SiH4 adsorbed on β-Si3N4(0001) with 6.0 NH2 and 6.0 NH per nm², coverage 0.67 per nm², intact
functional: rev-vdW-DF2//r2SCAN+rVV10
remark: not checked against measurements
adsorption energy E_ads (negative = exothermic): -0.18 eV

TaCl5 adsorbed on the hydroxylated α-Al2O3 (0001) surface (15.3 bridging OH nm⁻²), intact molecule, surface coverage 0.73 nm^-2
functional: HSE06-D3//r2SCAN+rVV10
remark: not checked against measurements; a bond of the surface opens
adsorption energy E_ads (negative = exothermic): -1.66 eV

SiH3Cl adsorbate on a clean NiAl(110) substrate, intact molecule, surface coverage 1.08 nm^-2
functional: vdW-DF2
remark: the same calculation in r2SCAN+rVV10 missed its lab check; partly dissociated, with a bond stretched by over 18%; at best metastable, as a reacted form is lower in r2SCAN+rVV10
adsorption energy E_ads (negative = exothermic): 0.11 eV

TaF4 adsorbed on the N termination of epsilon-TaN(10-11)
functional: optB88-vdW//rev-vdW-DF2
remark: the same calculation in rev-vdW-DF2 missed its lab check
E_ads (negative if bound): -4.54 eV
formation energy, ΔE_form, using solid Ta, HF gas and H2 gas as references: -7.78 eV

Ru(Me-amd)2(CO)2 adsorbed on Ru(0001) precovered with 5.0 H per nm², 1.59 nm² cell, Me-amd: N,N'-dimethylacetamidinate
functional: r2SCAN+rVV10//rev-vdW-DF2
remark: the same calculation in rev-vdW-DF2 missed its lab check on clean surfaces; the search may have missed a lower arrangement of the layer
E_ads (negative if bound): -4.28 eV
ΔΔE_ads vs. clean surface (positive = weaker binding): 0.03 eV

iPrOH adsorbed on α-quartz SiO2(0001) with 9.7 geminal silanols per nm², intact molecule, surface coverage 0.70 nm^-2
functional: HSE06-D3//r2SCAN+rVV10
remark: the same calculation in r2SCAN+rVV10 missed its lab check
adsorption energy E_ads (negative = exothermic): -0.74 eV

trifluoroacetylacetone (enol) adsorbed on hydroxylated monoclinic HfO2(-111), with 2.3 terminal OH and 2.3 bridging OH per nm², coverage 0.76 per nm², intact
functional: ωB97M-V//r2SCAN+rVV10
remark: not checked against measurements; at best metastable, as a reacted form is lower in r2SCAN+rVV10
adsorption energy E_ads (negative = exothermic): -1.62 eV

Al/Rh-terminated RhAl(110) with adsorbed HI
functional: rev-vdW-DF2
remark: this method missed its lab check; some starts fell apart, so it may be short-lived
E_ads (negative if bound): -0.65 eV

HfI4 adsorbed at the bare (101) facet of anatase-phase TiO2, intact molecule, surface coverage 0.86 nm^-2
functional: ωB97M-V//r2SCAN+rVV10
remark: not checked against measurements
adsorption energy E_ads (negative = exothermic): -2.69 eV

SiH3N(C(CH3)(NCH3))(CH3) adsorbed on Si-terminated IrSi(011) (axes b < a < c)
functional: optB88-vdW//rev-vdW-DF2
remark: the same calculation in rev-vdW-DF2 missed its lab check; some starts fell apart, so it may be short-lived
E_ads (negative if bound): -1.81 eV
formation energy (gas-phase reference states: CH4, NH3, SiH4, H2): 2.37 eV

EtOH adsorbed on Si(100)-(2×1), with one NH2 and one H on each dimer, and every NH2 on the same side of the row, coverage 0.85 per nm², intact
functional: RPBE-D3//r2SCAN+rVV10
remark: not checked against measurements
adsorption energy E_ads (negative = exothermic): -0.57 eV

CH3COOH on the clean Pt(111) surface, intact molecule, surface coverage 0.94 nm^-2
functional: vdW-DF2
remark: the same calculation in r2SCAN+rVV10 missed its lab check
adsorption energy E_ads (negative = exothermic): -0.48 eV

HF adsorbed on Ir(111)
functional: rev-vdW-DF2
remark: this method missed its lab check
E_ads (negative if bound): -0.17 eV

hydrogen atom adsorbed on the clean (110) facet of In0.5Ga0.5As, θ = 0.69 nm⁻²
functional: HSE06-D3//r2SCAN+rVV10
remark: the same calculation in r2SCAN+rVV10 missed its lab check; the alloy is an ordered stand-in
adsorption energy E_ads (negative = exothermic): -1.77 eV
ΔE_ads relative to ½ H2(g): 0.50 eV

Al(C2H5)2(acac) adsorbed on Al-terminated RuAl(100), acac: acetylacetonate
functional: optB88-vdW//rev-vdW-DF2
remark: the same calculation in rev-vdW-DF2 missed its lab check
E_ads (negative if bound): -2.90 eV
ΔE_form (ref. Al(s), CH4(g), H2O(g), H2(g)): 2.94 eV

HBr* on β-Ga2O3(010) fluorinated with 2.9 on-top and 8.7 bridging F per nm², intact molecule, surface coverage 0.73 nm^-2
functional: r2SCAN+rVV10 in VASP
remark: not checked against measurements; the surface is metastable, as it has a lower form; at best metastable, as a reacted form is lower in r2SCAN+rVV10
adsorption energy E_ads (negative = exothermic): -0.74 eV

3-hexyne adsorbed on Mo(110), with half a layer of O in threefold hollows (2×1), coverage 0.89 per nm², intact
functional: rev-vdW-DF2
remark: not checked against measurements; a bond of the surface opens
adsorption energy E_ads (negative = exothermic): -3.25 eV

WCl6 adsorbed on bare TiN(100), coverage 0.86 per nm², intact
functional: rev-vdW-DF2
remark: the same calculation in r2SCAN+rVV10 missed its lab check; at best metastable, as a reacted form is lower in r2SCAN+rVV10
adsorption energy E_ads (negative = exothermic): -3.63 eV

N2 on Al-terminated Al3Ta(110)
functional: r2SCAN+rVV10//rev-vdW-DF2
remark: the same calculation in rev-vdW-DF2 missed its lab check
E_ads (negative if bound): -0.02 eV
formation energy with NH3(g) and H2(g) as reference states: 1.97 eV

MoCl5 adsorbed on hydroxylated wurtzite ZnO(10-10), with 3.0 terminal OH, 3.0 bridging OH and 3.0 H2O per nm², intact molecule, surface coverage 0.75 nm^-2
functional: RPBE-D3//r2SCAN+rVV10
remark: not checked against measurements; at best metastable, as a reacted form is lower in r2SCAN+rVV10; a bond of the surface opens
adsorption energy E_ads (negative = exothermic): -2.53 eV

WF6/freestanding 1L-MoS2 with V_S in the top S plane at a concentration of 1 per 16 sites of that plane, intact molecule, surface coverage 0.72 nm^-2
functional: ωB97M-V//r2SCAN+rVV10
remark: not checked against measurements
adsorption energy E_ads (negative = exothermic): -0.35 eV

ZrCl4 adsorbate on an a-Si2N2O slab (areal densities in nm⁻²: NH2 = 1.7, OH = 3.4, NH = 3.4), intact molecule, surface coverage 0.85 nm^-2
functional: ωB97M-V//r2SCAN+rVV10
remark: not checked against measurements; one small patch, and a learned potential made the glass; the surface is metastable, as it has a lower form
adsorption energy E_ads (negative = exothermic): -1.90 eV

Ru(EtCp)2 adsorbed on a free monolayer of h-BN, intact molecule, surface coverage 0.74 nm^-2
functional: RPBE-D3//r2SCAN+rVV10
remark: not checked against measurements
adsorption energy E_ads (negative = exothermic): -0.68 eV

AlCl3 adsorbed on the clean adatom–rest-atom reconstructed Ge(111)-(2×2) surface, intact molecule, surface coverage 0.60 nm^-2
functional: rev-vdW-DF2//r2SCAN+rVV10
remark: the same calculation in r2SCAN+rVV10 missed its lab check; counts from the monomer, though the vapour can be largely dimers
adsorption energy E_ads (negative = exothermic): -1.44 eV

BCl3(ads) on bare monoclinic-phase ZrO2(-111), intact molecule, surface coverage 0.75 nm^-2
functional: rev-vdW-DF2//r2SCAN+rVV10
remark: not checked against measurements
adsorption energy E_ads (negative = exothermic): -2.53 eV

CF adsorbed on the clean Cu(111) surface, intact molecule, surface coverage 1.14 nm^-2
functional: r2SCAN+rVV10
remark: this method missed its lab check
adsorption energy E_ads (negative = exothermic): -3.53 eV

InMe3 adsorbed on hydroxylated rutile SnO2(110), with 4.7 terminal OH and 4.7 bridging OH per nm², coverage 0.78 per nm², intact
functional: r2SCAN+rVV10
remark: not checked against measurements; depends on the slab's thickness; at best metastable, as a reacted form is lower in r2SCAN+rVV10
adsorption energy E_ads (negative = exothermic): -0.89 eV

CH3NCH2 adsorbed on Si-terminated tetragonal MoSi2(112) precovered with 1.6 N(CH3)2 per nm², periodic surface cell of 1.24 square nanometres
functional: r2SCAN+rVV10//rev-vdW-DF2
remark: the same calculation in rev-vdW-DF2 missed its lab check on clean surfaces
E_ads (negative if bound): -1.71 eV
ΔΔE_ads vs. clean surface (positive = weaker binding): 0.11 eV

HfCl4 adsorbed on fluorinated MgO(111), with 13.1 bridging F per nm², intact molecule, surface coverage 1.09 nm^-2
functional: HSE06-D3//r2SCAN+rVV10
remark: not checked against measurements
adsorption energy E_ads (negative = exothermic): -0.65 eV

NH3/Rh(111) with 1.3 acac nm⁻² preadsorbed, 1.57 nm² cell, acac: acetylacetonate
functional: optB88-vdW//rev-vdW-DF2
remark: the same calculation in rev-vdW-DF2 missed its lab check on clean surfaces
E_ads (negative if bound): -1.30 eV

SiH4 adspecies on the Si termination of tetragonal WSi2(112)
functional: optB88-vdW//rev-vdW-DF2
remark: the same calculation in rev-vdW-DF2 missed its lab check
E_ads (negative if bound): -0.28 eV

NH3/GaAs(100)-(2×2), As dimers with one H apiece, intact molecule, surface coverage 0.78 nm^-2
functional: ωB97M-V//r2SCAN+rVV10
remark: not checked against measurements
adsorption energy E_ads (negative = exothermic): -0.38 eV